DFT results

monolayer WS2 on a polar monolayer of α-In2Se3-type Al2Se3, 2×2 on √3×√3 cells, rotated by 30°, the polar layer strained to fit, the polar layer's dipole away from WS2, which lies on its sixfold side by rev-vdW-DF2 (remark: not checked against measurements) -> interlayer binding energy 16.66 meV Å⁻², van der Waals gap (distance between facing atomic planes) 3.400 angstrom, vacuum-to-vacuum electrostatic potential step (top minus bottom) -1.855 V
intermediate in the aqueous oxidation of the Si-H bond of Si(OH)2F-H by HO2⁻, 3 further explicit waters, etchant at 1 mol/L, multistep oxidation; at this point: adduct by ωB97M-V/SMD//B3LYP-D4 -> Wiberg bond index of the Si–H bond to the leaving group 0.78, q_IAO(central Si) 1.67 e, charge of the departing H atom in the intrinsic atomic orbital basis -0.27 e
gas-phase dissociative electron attachment e⁻ + Ru(OMe)2 → Ru(OMe) + OCH3⁻ by ωB97M-V//ωB97X-D3(BJ) (remark: not checked against measurements) -> thermochemical reaction threshold ΔE(0 K) 1.84 eV
wurtzite Al0.67Sc0.33N with Hf on 18.8% of the cation sites and compensating vacancies on 6.25% of the cation sites, stress-free, one quasi-random Al20Sc16Hf9N48 cell, single domain by r2SCAN+rVV10 -> frozen-ion piezoelectric constant e33 -0.08 C/m², ion-relaxation contribution to e33 5.24 C/m², clamped-ion elastic modulus C33 351 GPa
InGaZnO4 (indium gallium zinc oxide) (P2/m), vacancy–vacancy defect pair (V_O–V_Zn), Ga and Zn ordered in rows, charge +1, spin 1/2, on the O site with 2 Ga and 2 Zn at a mean 1.99 Å, about C1 symmetry, nucleus: Zn with 4 O at 1.96 to 2.03 Å, 4.41 Å from the atom with the most spin by r2SCAN on HSE06 geometries -> CQ(⁶⁷Zn) 8.32 MHz, net unpaired spin inside the atomic Voronoi polyhedron 0.006 electrons
gas-phase dissociative ionization e⁻ + AlBr3(py) → AlBr2(py)⁺ + Br + 2 e⁻, py: pyridine by PBE0-D3(BJ)//ωB97X-D3(BJ) (remark: not checked against measurements) -> thermochemical reaction threshold ΔE(0 K) 10.02 eV
amorphous Si3N4 with F and NH surface densities of 4.3 and 4.3 nm⁻², respectively, etch step (*N)2SiF2 + HCl(g) → (*N)SiClF2 + *NH (HCl breaking the Si-N back bond; once the site has reacted with 1 HF), cleavage of the 1.72 Å bond of the Si initially coordinated by F at 1.58 and 1.58 Å and N at 1.72 and 1.74 Å, cell area 1.16 nm² by HSE06-D3(BJ)//r2SCAN+rVV10 (remark: one patch of a glass that a learned potential made; one site of one small amorphous model; the surface is metastable, as it has a lower form) -> calculated initial thin-slab band gap including surface states 5.04 eV, HOMO level of the slab before the etch step (E_vac = 0) -6.97 eV, lowest unoccupied orbital energy of the initial slab on the absolute vacuum scale -1.93 eV
Al(N(CH3)2) adsorbed on Mo(110) by r2SCAN+rVV10//rev-vdW-DF2 (remark: the same calculation in rev-vdW-DF2 missed its lab check) -> formation energy w.r.t. Al(s) + CH4(g) + NH3(g) + H2(g) 0.33 eV
gaseous CH3C(O)CHCCH2, 10 Pa in N2 carrier gas at 100 Pa by unimolecular rate theory on r2SCAN-D4//PBE0-D3(BJ) (remark: the same calculation in ωB97M-V missed its lab check on main-group rates; faster routes may be missing) -> log k upper limit (base 10, k in s⁻¹) for total one-step unimolecular decomposition at 100 °C -22.5, log k upper limit (base 10, k in s⁻¹) for total one-step unimolecular decomposition at 200 °C -13.6, log k upper limit (base 10, k in s⁻¹) for total one-step unimolecular decomposition at 300 °C -7.8, log k upper limit (base 10, k in s⁻¹) for total one-step unimolecular decomposition at 400 °C -3.8, lower bound on decomposition temperature T_dec, defined by a total one-step unimolecular rate of 0.01 s⁻¹ 460 °C
rearranged OH-terminated amorphous SiO2 with 1.4 OH/nm² replaced by Cl, surface area of 1.45 nm² per cell by HSE06//r2SCAN+rVV10 (remark: one patch of a glass that a learned potential made) -> vacuum-level shift ΔE_vac from the unmodified surface, with the slab-interior potential as reference 0.27 eV
TiN (titanium nitride) (Fm-3m), chlorine atoms randomly occupying nitrogen lattice sites, concentration 12% on the nitrogen sublattice, 5.8 per 100 sites overall by PBEsol -> mass per unit volume 5.34 g/cm³, volume dilatation referred to a perfect lattice of as many sites (uncertain by no less than 0.5 percentage points) 7.2 %
gaseous YH2(OH), name: dihydrido(hydroxo)yttrium by ωB97M-V without VV10//ωB97X-D3(BJ) (remark: not checked against measurements) -> orientationally averaged static electronic polarizability 7.78 Å³
pair of neutral Al and Kr atoms in vacuum, pair energy minus the sum of the isolated-atom energies, lowest state found by scalar-relativistic PBE0 (remark: not checked against measurements) -> pair potential V(r) at r = 3 Å 0.078 eV, pair potential V(r) at r = 3.25 Å 0.014 eV
SrTiO3 with the perovskite structure, epitaxial (001) film, 0% in-plane biaxial strain, P1 symmetry, axes apc ≤ bpc by LDA (remark: not checked against measurements; its symmetry isn't settled) -> unit-cell edge length a 3.854 angstrom, unit-cell edge length b 3.854 angstrom, lattice parameter c 3.866 angstrom, V_cell/Z 57.40 Å³, average bond angle at the anions bridging octahedra 171.3 deg, max. cell-angle deviation from 90° 0.1 deg
non-crystalline SiO2 layer over a non-crystalline InGaZnO4 underlayer, O atom (bonded to 1 H at 1.02 Å, 1 Si at 1.67 Å and 1 In at 2.14 Å; bonded to the added H; 1.3 Å into the amorphous SiO2 from the interface) at an O vacancy with added 2 H (charge +4; 0.8 Å into the amorphous SiO2 from the interface) in a stack by HSE06 ΔSCF (remark: atoms' shifts narrowly missed their lab check; one small model of the interface; includes a wider rearrangement of the stack; the passivant doesn't stay bonded at the defect) -> ΔBE (O 1s, same atom, with defect minus without) 4.45 eV
Al substituting for one Si atom at a depth of 2.3 Å in Mo/Si-terminated tetragonal MoSi2(110) by rev-vdW-DF2 (remark: this method missed its lab check on pure metals) -> energy to replace one silicon atom with aluminum using the elemental solids as reservoirs 0.24 eV, E_segr from a like site at 4.5 Å depth to this site (negative if exothermic) 0.06 eV